Relaxed structures from a DFT study of Mg substituting for Co at the coincidence interface of Si-terminated CoSi2(111) with Ru(0001)

They can include metastable forms and reference structures, such as a clean host or a free molecule. Learned potentials proposed many of the starting structures, and made any amorphous part.

A slab (Co34MgRu52Si70), relaxed in r2SCAN with the first 34 atoms held:
157
Lattice="9.3964 3.255 0 -7.5171 6.51 0 0 0 34.78" pbc="T T F"
Ru 3.912 2.855 12.574
Ru 2.38 4.944 12.574
Ru 4.955 5.226 12.574
Ru -1.651 2.217 12.725
Ru 1.214 2.445 12.683
Ru 6.659 3.095 12.683
Ru -4.788 6.826 12.725
Ru 0.772 7.237 12.725
Ru 3.374 7.486 12.683
Ru -3.25 4.467 12.837
Ru -0.377 4.727 12.837
Ru -2.039 7.086 12.837
Ru 9.387 3.257 13.3
Si -0.111 2.362 14.631
Si -5.432 5.419 14.631
Si -1.889 5.427 14.641
Si -0.124 8.499 14.631
Si 3.792 1.951 14.658
Si 1.656 5.5 14.658
Si 5.798 5.575 14.658
Co 3.749 4.342 14.96
Co 1.771 1.116 15.12
Co 7.531 4.242 15.12
Co 1.944 7.668 15.12
Co -3.706 4.341 15.526
Co -0.04 4.396 15.526
Co -1.921 7.544 15.526
Si 1.897 3.27 16.08
Si 5.603 3.274 16.08
Si 9.387 3.257 16.092
Si 3.747 6.482 16.08
Si -1.857 3.215 16.226
Si -3.821 6.505 16.226
Si 0.011 6.56 16.226
Mg -1.626 2.272 4.414
Ru 1.284 0.922 6.495
Ru -3.105 2.976 6.51
Ru -0.25 3.201 6.513
Ru 2.437 3.415 6.498
Ru 5.217 3.689 6.492
Ru 7.955 3.865 6.497
Ru -4.631 5.174 6.516
Ru -1.891 5.415 6.515
Ru 0.824 5.663 6.516
Ru 3.621 5.921 6.501
Ru -3.463 7.662 6.508
Ru -0.72 7.929 6.516
Ru 2 8.197 6.505
Ru 0.001 0.001 8.541
Ru -1.596 2.256 8.522
Ru 1.135 2.478 8.525
Ru 3.914 2.733 8.504
Ru 6.663 2.987 8.525
Ru 2.278 5.006 8.512
Ru 5.054 5.272 8.523
Ru -4.779 6.758 8.531
Ru 0.71 7.265 8.537
Ru 3.452 7.543 8.514
Ru -3.187 4.547 8.573
Ru -0.472 4.759 8.572
Ru -2.018 6.993 8.555
Ru 2.434 3.397 10.541
Ru 5.228 3.673 10.543
Ru 3.586 5.963 10.542
Ru -3.04 2.958 10.626
Ru 0.826 5.665 10.635
Ru -3.448 7.659 10.636
Ru 1.267 0.894 10.658
Ru -0.299 3.164 10.672
Ru 7.974 3.922 10.653
Ru -4.648 5.183 10.681
Ru -1.891 5.429 10.724
Ru -0.73 7.933 10.683
Ru 2.002 8.215 10.661
Si 3.748 4.343 17.513
Si 1.848 1.099 17.562
Si 7.508 4.319 17.564
Si 1.89 7.611 17.562
Si -3.767 4.34 17.753
Si -0.008 4.347 17.753
Si -1.893 7.599 17.753
Co 1.916 3.245 18.366
Co 5.614 3.305 18.368
Co 9.386 3.257 18.355
Co 3.714 6.478 18.368
Co -1.885 3.21 18.472
Co -3.813 6.533 18.472
Co 0.03 6.54 18.473
Si 0.027 2.157 19.178
Si 3.766 2.193 19.207
Si -5.679 5.402 19.178
Si -1.889 5.428 19.209
Si 1.88 5.4 19.206
Si 5.601 5.431 19.207
Si -0.017 8.722 19.179
Si 1.875 3.257 20.706
Si 5.627 3.264 20.706
Si 9.387 3.258 20.686
Si 3.745 6.509 20.706
Si -1.888 3.257 20.759
Si -3.77 6.513 20.759
Si -0.008 6.516 20.759
Co 0 2.164 21.471
Co 3.75 2.178 21.502
Co -5.66 5.423 21.472
Co -1.889 5.428 21.494
Co 1.873 5.423 21.502
Co 5.623 5.426 21.503
Co -0.008 8.695 21.472
Si -3.776 4.343 22.249
Si -0.007 4.335 22.249
Si -1.886 7.603 22.25
Si 1.87 1.082 22.254
Si 3.748 4.342 22.251
Si 7.509 4.345 22.255
Si 1.865 7.597 22.255
Si 0.002 2.175 23.767
Si 3.738 2.163 23.804
Si -5.649 5.415 23.767
Si -1.889 5.427 23.791
Si 1.868 5.439 23.805
Si 5.641 5.42 23.806
Si -0.019 8.689 23.767
Co 3.749 4.34 24.547
Co 1.856 1.062 24.568
Co -3.774 4.344 24.551
Co -0.01 4.334 24.55
Co 7.536 4.339 24.571
Co -1.883 7.6 24.552
Co 1.857 7.619 24.569
Si -1.897 3.265 25.327
Si 1.879 3.25 25.32
Si 5.628 3.265 25.321
Si 9.389 3.253 25.335
Si -3.755 6.511 25.326
Si -0.013 6.497 25.328
Si 3.742 6.503 25.32
Si -3.758 4.333 26.843
Si -0.009 4.352 26.843
Si -1.9 7.59 26.843
Si 1.84 1.05 26.851
Si 3.75 4.339 26.851
Si 7.552 4.335 26.854
Si 1.853 7.642 26.855
Co -1.891 3.226 27.623
Co 1.886 3.187 27.613
Co 5.68 3.302 27.615
Co -3.794 6.527 27.622
Co 0.017 6.522 27.622
Co 3.684 6.528 27.613
Si 3.821 2.2 28.252
Si -0.007 2.296 28.275
Si 1.86 5.349 28.25
Si -5.542 5.358 28.271
Si -1.89 5.426 28.263
Si 5.567 5.473 28.253
Si -0.12 8.617 28.276
